DFT results

* InGaZnO4 in a low-density amorphous state at 4.75 g/cm³, O atom (bonded to 2 In and 1 Ga at 1.84 to 2.10 Å), defect-free quenched configuration #3: HSE06 on r²SCAN geometries (remark: such values missed their lab check; a learned potential made the glass) C_Q (e²qQ/h) of ¹⁷O 4.76 MHz
* HNMe2 adsorbed on Si(100)-(2×1), with one OH and one H on each dimer, and every OH on the same side of the row, non-dissociative adsorption, θ = 0.85 nm⁻²: ωB97M-V//r²SCAN+rVV10 (remark: not checked against measurements) adsorption energy, negative when adsorption is favourable -0.76 eV
* 3C-silicon carbide in F-43m, V(Si)-H(i) associate, 3C polytype, charge 0, spin 3/2, about C3v symmetry, nucleus: H with 1 C at 1.10 Å, part of the defect, 2.54 Å from the atom with the most spin: DD-PBE0 on HSE06 geometries (remark: a state with opposed spins is lower; not HSE06's ground state) isotropic hyperfine constant a of the ¹H nucleus 5.04 MHz, ¹H anisotropic hyperfine constant b (A∥ = a + 2b) 2.73 MHz, site spin magnetisation (Voronoi-cell integration) 0.096 electrons
* regular O atom near the interface of amorphous SiO2 on β-Ga2O3(-201), 1.2 Å into the β-Ga2O3 from interface 2, total charge +1, reaction: O-H → H on another O, sought towards the channel's middle: r²SCAN + harmonic transition-state theory (remark: one path at one site in one model; only H's modes are counted; no tunnelling; not checked against measurements) forward kinetic isotope effect, kH/kD, at 125 °C 3.5, forward kinetic isotope effect, kH/kD, at 400 °C 2.2, kinetic isotope effect on the reverse rate constant, kH/kD, at 125 °C 3.4, kinetic isotope effect on the reverse rate constant, kH/kD, at 400 °C 2.2
* wurtzite AlN doped with Hf (6.25% of cation sites), charge-compensated by cation vacancies (2.08% of cation sites), (0001) film, in-plane biaxial strain 0%, a single quasi-random Al44Hf3N48 configuration: r²SCAN (remark: not checked against measurements) ε⊥^S (static, E ⊥ c) 8.27, static dielectric constant along c at fixed strain 10.02
* Zn/Hf co-doped rocksalt GaN with 25% Zn and 25% Hf on the cation sites, fully relaxed Ga24Zn12Hf12N48 supercell, one special quasi-random structure: r²SCAN+rVV10 ECN(N) 5.7, average first-shell bond length of N 2.158 angstrom
* fragmentation of gaseous Ru(PF3)2 into Ru(PF3) and PF3⁻ upon electron capture: PBE0-D3(BJ)//ωB97X-D3(BJ) (remark: not checked against measurements; a ground state's spin is unsure) thermodynamic threshold energy at 0 K 1.93 eV
* clean tungsten (110) surface, reaction Hf(OiPr)4 → Hf(OiPr)3* + OiPr* (Hf(OiPr)4 = tetraisopropoxohafnium) at a full inhibitor layer of bis(dimethylamino)dimethylsilane (bound by SiMe2(NMe2)2 → SiC4H12N* + C2H6N*; 1.3 per nm²), less one molecule per cell,, 1.48 nm² surface unit cell: r²SCAN+rVV10 interatomic distance between the reacting hafnium and oxygen atoms at the transition state 2.52 angstrom, interatomic distance between the reacting hafnium and tungsten atoms at the transition state 2.72 angstrom, interatomic distance between the reacting oxygen and tungsten atoms at the transition state 2.08 angstrom
* HCl/In2O3(111) (bixbyite phase, coverage 6.8 nm⁻², clean starting surface), surface unit cell of 1.78 nm²: r²SCAN+rVV10 (remark: a rebuilt layer, which a real surface needn't reach) ⟨q_Bader⟩ before modification, lifted surface In bonded to 4 added Cl 1.90 e, mean net Bader charge after modification, lifted surface In atoms bonded to 4 added Cl atoms 1.72 e, initial mean length of the In–O back bonds that survive modification, for surface In that ends up lifted and bonded to 4 added Cl 2.151 angstrom, final mean length of the In–O back bonds that survive modification, for surface In lifted and bonded to 4 added Cl 2.105 angstrom
* PSG with a 1:8 P:Si atomic ratio (modeled as Si32P4O74), reaction Si-O + NH3 → Si-NH2 + H-O of one molecule with one Si-O bond, pristine network before the molecule arrives, at one representative 1.62 Å bond from the attacked Si in its SiO4 unit to the leaving O, which bridges 2 Si at 131°: r²SCAN+rVV10 (remark: the glass is a bond-switching model) Bader charge on the attacked Si atom 3.26 e, leaving O Bader charge -1.62 e
* *HCN → *CN + *H over Co(0001): rev-vdW-DF2 (remark: not checked against measurements) reaction energy at infinite separation of the adsorbed species 0.03 eV
* third intermediate in the aqueous cleavage of the Ge-O bond of GeF3-OGe(OH)3 (a cluster model of GeO2) by H3PO4, 3 further explicit waters, etchant at 1 mol/L, associative path; at this point: adduct: ωB97M-V/SMD//B3LYP-D4 Wiberg bond index (WBI) for the Ge-O bond to the departing group 0.41, IAO charge on the central Ge atom 1.82 e, leaving O atom charge (IAO) -0.79 e
* polar orthorhombic (Pca21) Hf0.5Zr0.5O2 with Gd on 6.25% of the cation sites and compensating vacancies on 1.56% of the O sites, (001) film at -3% biaxial strain, one quasi-random Hf15Zr15Gd2O63 cell, single domain, axis 1 the long one and 3 along the polarization as counted from fluorite: PBEsol (remark: not checked against measurements) elastic constant C11 435 GPa, elastic constant C22 366 GPa, elastic constant C33 407 GPa, elastic constant C23 150 GPa, elastic constant C13 148 GPa, elastic constant C12 208 GPa
* SiO2 on Si3N4 (model 2), mean line of the regular N atoms inside the amorphous Si3N4 in a stack: HSE06 ΔSCF (remark: one small model of the interface) ECL(N 1s) − E_VBM(a-Si3N4) on a binding-energy scale calibrated to one measured line 396.01 eV
* an O vacancy holding one H in amorphous In-Ga-Zn oxide (In:Ga:Zn = 4:1:1): DD-PBE0 (remark: a learned potential made the glass; not checked against measurements; leaves out sites that trap nothing; some of its traps are shallow in r2SCAN, and may ionise in a larger cell) σ of ε(+1/-1) over sites 0.29 eV, site-to-site variation (standard deviation) of the +1/-1 level, after any energetically favourable hop at each charge 0.32 eV
* gas-phase reaction AlMe3 + HF → AlMe2F + CH4: transition-state theory on CCSD(T)//PBE0-D3(BJ) (remark: not checked against measurements; the reactants first form a complex; the barrier from the reactants' complex may be much higher) log10 of the reaction frequency per molecule (s⁻¹) in 100 Pa of co-reactant at 200 °C 5.1, log10 of the reaction frequency per molecule (s⁻¹) in 100 Pa of co-reactant at 300 °C 4.8, log10 of the reaction frequency per molecule (s⁻¹) in 100 Pa of co-reactant at 400 °C 4.5